Calculated properties

Q: What does r2SCAN give for FeNi4Ru (P-1, no. 2)?
A: The N_3d(EF) of Fe in states/(eV·Fe atom) is 0.57, the N_3d(EF) of Ni in states/(eV·Ni atom) is 0.81 and the N_4d(EF) of Ru in states/(eV·Ru atom) is 1.25.

Task: estimate the r²SCAN+rVV10 result for K2NaScBr6 (P2_1/c, no. 14).
Answer: first-neighbor distance r(Sc–Br) 2.64 Å, first-neighbor distance r(Na–Br) 2.87 Å and first-neighbor distance r(K–Br) 3.25 Å

Q: What does r²SCAN+rVV10 give for Ba2IrS (P2_1/m, no. 11)?
A: The plasma frequency ωp is 1.70 eV, the vF,rms is 4.01 ×10⁵ m/s, the ρλ is 70.9 ×10⁻¹⁶ Ω m², the plasma frequency along the direction where it is lowest is 0.47 eV, the largest principal plasma frequency is 2.75 eV and the ρλ product along the best axis is 28.5 ×10⁻¹⁶ Ω m².

Q: What does r2SCAN give for Sc4Mg3Rh (P4/mmm, no. 123)?
A: The plasma frequency ωp is 3.63 eV, the vF,rms is 3.70 ×10⁵ m/s, the ρλ is 15.1 ×10⁻¹⁶ Ω m², the plasma frequency along the direction where it is lowest is 3.35 eV, the largest principal plasma frequency is 3.76 eV and the ρλ product along the best axis is 14.7 ×10⁻¹⁶ Ω m².

Q: What does r2SCAN give for Pd2CuZn8 (P-1)?
A: The unscreened Drude plasma energy is 7.47 eV, the minimum unscreened plasma energy over polarizations is 6.86 eV, the lowest-energy plasmon is 12.53 eV, the −Re(ε)/Im(ε) at a wavelength of 633 nm is 0.70, the solar absorptance of an opaque sample is 24 % and the luminous transmittance of a 10 nm thick film is 26 %.

Task: estimate the r²SCAN+rVV10 result for BaGa2Te2S2 (Cccm, no. 66).
Answer: second-order elastic constant C11 84.0 GPa, second-order elastic constant C12 17.1 GPa, second-order elastic constant C13 17.8 GPa, second-order elastic constant C22 50.1 GPa, second-order elastic constant C23 15.1 GPa and second-order elastic constant C33 47.1 GPa

Q: What does HSE06 give for K2MgSnSe4 (I-42m, no. 121)?
A: The calculated Eg (direct) is 2.99 eV, the calculated electronic band gap Eg with SOC included is 2.85 eV and the calculated smallest direct gap including spin–orbit coupling (SOC) is 2.85 eV.

Task: estimate the r2SCAN result for CrAl4 (I4/m, no. 87).
Answer: N_3d(EF) of Cr in states/(eV·Cr atom) 0.68 and N_3p(EF) of Al in states/(eV·Al atom) 0.26

Q: What does r²SCAN+rVV10 give for Cs2BaInBr5 (Cmc2_1, no. 36)?
A: The ΔEf is -1.87 eV atom⁻¹.

Task: estimate the HSE06 result for RbCoPu2S4 (Cmcm).
Answer: calculated Eg 0.70 eV

Q: What does r2SCAN give for Ag6ZnSn (Amm2, no. 38)?
A: The unscreened Drude plasma energy is 7.25 eV, the minimum unscreened plasma energy over polarizations is 6.86 eV, the −Re(ε)/Im(ε) at a wavelength of 633 nm is 1.6, the solar absorptance of an opaque sample is 20 %, the luminous transmittance of a 10 nm thick film is 28 % and the width of the hyperbolic frequency range is 0.00 eV.

Task: estimate the r2SCAN result for Mg2HfCo9 (R-3m).
Answer: ΔEf -0.03 eV atom⁻¹

Q: What does r2SCAN give for Cs3AmF7 (Cm, no. 8)?
A: The opposite-spin valence band edge below the VBM is 0.99 eV and the energy of the other spin channel's band edge above the conduction band minimum is 1.96 eV.

Q: What does r²SCAN+U give for CsRb2PuCl5 (Immm, no. 71)?
A: The average Bader volume of Cs is 43.6 Å³, the average Bader volume of Rb is 29.2 Å³, the average Bader volume of Pu is 23.0 Å³ and the average Bader volume of Cl is 37.7 Å³.

Task: estimate the r²SCAN+rVV10 result for C18H13FO2 (P2_1, no. 4).
Answer: volume 9.4 Å³/atom

Q: What does r²SCAN+U give for VPO4·2H2O (P21/c)?
A: The compression modulus is 71 GPa.

Q: What does r2SCAN give for La3Au2In3 (P-62m, no. 189)?
A: The ε1 at 633 nm is -8.3 and the absorptive part ε2 of the complex permittivity for 633 nm light is 18.

Task: estimate the r2SCAN result for CaY2Ni9 (R3m, no. 160).
Answer: average Bader volume of Ca 12.0 Å³, average Bader volume of Y 14.5 Å³ and average Bader volume of Ni 14.2 Å³

Task: estimate the r2SCAN result for Zr6Mn7 (C2/m, no. 12).
Answer: 4d-projected electron count per Zr site in the occupied bands 3.2, centroid of the occupied Zr 4d PDOS (EF = 0) -1.48 eV, 3d-projected electron count per Mn site in the occupied bands 5.6 and centroid of the occupied Mn 3d PDOS (EF = 0) -2.77 eV

Task: estimate the r²SCAN+U result for Na2InPuI6 (R3, no. 146).
Answer: 5s-projected electron count per In site in the occupied bands 1.9, occupied In 5s band centre relative to the VBM -2.64 eV, 5p-projected electron count per In site in the occupied bands 0.9, 6d-projected electron count per Pu site in the occupied bands 2.0, 5f-projected electron count per Pu site in the occupied bands 5.3 and occupied Pu 5f band centre relative to the VBM -1.31 eV

Q: What does r²SCAN+rVV10 give for BaIn2As2 (P21/m)?
A: The ΔEf is -0.81 eV atom⁻¹.

Q: What does r2SCAN give for Sr2NpVO6 (P2_1/c, no. 14)?
A: The ΔEf is -3.18 eV atom⁻¹.

Q: What does r2SCAN give for Hf3TaNi12 (P4/mmm)?
A: The ΔEf is -0.39 eV atom⁻¹.

Task: estimate the r2SCAN result for Cs2In3 (I4/mmm, no. 139).
Answer: ΔEf -0.31 eV atom⁻¹